Calculated properties

We ran r2SCAN+rVV10 on a C atom (bonded to 3 H and C; one of 3 alike) of intact adsorbed GaEt3 on Ir(111)-(2×2) with 0.25 ML of O in fcc sites (0.98 nm⁻² coverage) (remark: at best metastable, as a reacted form is lower) and found that its d_min(C–H) is 1.09 angstrom, its maximum C–H bond length is 1.14 angstrom, its C–C bond length is 1.51 angstrom and its height above the topmost non-hydrogen atom of the adsorbate-free surface is 1.8 angstrom. When Cl substitutionals on Ti sites at the (131) TB in C54 TiSi2 (solute coverage 2.74 nm⁻², axes a < b < c) is calculated with PBEsol + Landauer transport (remark: the same calculation in r2SCAN missed its lab check on pure metals' clean boundaries; the solute changed the boundary's structure; may not be converged), the excess specific resistance relative to the clean boundary is 0.22 fΩ m², the RA is 2.14 fΩ m², the mean electron reflection probability is 57.1 % and the area-normalised Landauer conductance, G/A is 0.2671 ×10¹⁵ S/m². When the Zr(OH)3-OZr(OH)3 + HF2⁻ + NH4⁺ reaction (aqueous, Zr-O cleavage, ZrO2 cluster model) (3 additional explicit water molecules, 1 M preassociated etchant, incoming ligand binds to the metal first) is calculated with ωB97M-V/SMD//B3LYP-D4 (remark: this method missed its lab check; rough, as its top isn't a saddle; the metal has fewer neighbors than in many solids, so may react far more easily than its film; the metal may hold too few waters; ωB97M-V's barriers on metals are below measured ones; forms with a further bridge, which can be much lower, were left out), the activation free energy at 25 °C (largest rise from the reactants or any earlier minimum) is 53.6 kJ/mol and the log10 k (Eyring, per bond, k in s⁻¹, 25 °C, 1 M preassociated etchant) is 3.4. When the reaction WF6 → WF5* + F* (dissociative adsorption) on bare Ru(0001) (1.01 nm² cell) is calculated with RPBE//r2SCAN+rVV10 (remark: r2SCAN+rVV10 missed its lab check on barriers; a higher saddle may lie on the way; the saddle covers only a later part of the step), the activation barrier relative to the adsorbed state is 0.20 eV, the transition-state energy relative to the separated reactants is 1.15 eV and the activation energy of the reverse reaction is 0.26 eV. When acetylacetone (enol) adsorbed on bare θ-TaN(0001), ending in Ta (non-dissociative adsorption, θ = 1.12 nm⁻²) is calculated with rev-vdW-DF2 (remark: the same calculation in r2SCAN+rVV10 missed its lab check; the surface is metastable, as it has a lower form), the E_slab+ads − E_slab − E_ads,free is -3.64 eV. When a vacancy of O next to a vacancy of Zr in monoclinic ZrO2 (P21/c) (charge -2, on the O site with 3 Zr at 2.05 to 2.16 Å) is calculated with r2SCAN (remark: such values missed their lab check), the initial-state O 1s core-level binding energy shift relative to the pristine crystal for an atom 3.1 Å from the defect center (higher value of 2 inequivalent site types at that distance) is 0.15 eV, the initial-state O 1s BE shift vs. pristine bulk (one atom, 3.2 Å from defect center) is -0.08 eV, the initial-state O 1s core-level binding-energy shift relative to the perfect crystal (single atom 3.3 Å from the defect center, lower value of the 2 inequivalent sites at that distance) is -1.06 eV, the initial-state O 1s core-level binding energy shift relative to the pristine crystal for an atom 3.3 Å from the defect center (higher value of 2 inequivalent site types at that distance) is -0.24 eV, the initial-state O 1s BE shift vs. pristine bulk (one atom, 3.4 Å from defect center) is -1.04 eV and the initial-state O 1s BE shift vs. pristine bulk (one atom, 4.1 Å from defect center) is -0.21 eV. We ran r2SCAN+rVV10 on SiMe2Cl2 adsorbed on hydroxylated α-Al2O3(0001), with 15.3 bridging OH per nm² (coverage 0.73 per nm², intact) (remark: not checked against measurements) and found that its E_slab+ads − E_slab − E_ads,free is -0.54 eV. When a Zn atom (bonded to 4 O; 2.99 Å from the defect) at interstitial H (charge -1; as a hydroxyl; nearest metals Zn at 2.3 Å, Zn at 2.5 Å, In at 2.8 Å, In at 2.8 Å and Zn at 2.9 Å) in amorphous oxide with a metal composition of In:Ga:Zn = 3:1:2 is calculated with LAK on r2SCAN geometries (remark: such values missed their lab check; a learned potential made the glass; it may ionize in a larger cell; metals trap two of the electrons, and in HSE06 such forms are almost never as stable as charge +1), the electric quadrupole interaction constant C_Q(⁶⁷Zn) is -9.5 MHz.